At the r2SCAN + Boltzmann transport level, MnP-type NiSi(010) with one adsorbed O atom per cell (114 Å² surface cell) (remark: this method missed its lab check on pure metals) shows a diffuseness 1 - p of electron scattering (share of drift momentum lost, 0 if specular) of 0.716, an added resistivity times thickness per surface of a thick film (averaged over current directions) of 15.52 μΩ cm nm, an added resistivity times thickness per surface of a thick film (current along [100]) of 11.88 μΩ cm nm, an added resistivity times thickness per surface of a thick film (current along [001]) of 19.15 μΩ cm nm, a diffuse-scattering cross-section per defect of 36.8 Å² and a rise in resistivity times thickness over the clean surface's, scaled to one defect per nm² of 7.97 μΩ cm nm. At the PBEsol+SOC + Boltzmann transport level, Si-terminated C11b WSi2(001) with a flat, clean surface (cut with its top layer 1.29 Å above the next (W) layer, primitive surface cell) (remark: the same calculation in r2SCAN missed its lab check on pure metals) shows a diffuseness 1 - p of electron scattering (share of drift momentum lost, 0 if specular) of 0.027, an added resistivity times thickness per surface of a thick film of 1.48 μΩ cm nm, a diffuseness 1 - p of electron scattering (share of drift momentum lost, 0 if specular) (before relaxation) of 0.022 and an added resistivity times thickness per surface of a thick film (if it were fully diffuse) of 55.48 μΩ cm nm. According to PBEsol+SOC + Boltzmann transport, I4/mmm Pt2Si(112) with one adsorbed F atom per cell (137 Å² surface cell) (remark: the same calculation in r2SCAN missed its lab check on pure metals) has a diffuseness 1 - p of electron scattering (share of drift momentum lost, 0 if specular) of 0.820, an added resistivity times thickness per surface of a thick film (averaged over current directions) of 25.53 μΩ cm nm, an added resistivity times thickness per surface of a thick film (current along [11-1]) of 21.96 μΩ cm nm, an added resistivity times thickness per surface of a thick film (current along [1-10]) of 29.11 μΩ cm nm, a diffuse-scattering cross-section per defect of 0.9 Å² and a rise in resistivity times thickness over the clean surface's, scaled to one defect per nm² of 0.28 μΩ cm nm. According to PBEsol+SOC + Boltzmann transport, clean, flat face-centered cubic Ir(211) surface (primitive surface mesh) (remark: the same calculation in r2SCAN missed its lab check) has a diffuseness 1 - p of electron scattering (share of drift momentum lost, 0 if specular) of 0.651, an added resistivity times thickness per surface of a thick film (averaged over current directions) of 4.64 μΩ cm nm, an added resistivity times thickness per surface of a thick film (current along [01-1]) of 3.65 μΩ cm nm, an added resistivity times thickness per surface of a thick film (current along [1-1-1]) of 5.63 μΩ cm nm, a diffuseness 1 - p of electron scattering (share of drift momentum lost, 0 if specular) (before relaxation) of 0.654 and an added resistivity times thickness per surface of a thick film (if it were fully diffuse) of 7.12 μΩ cm nm.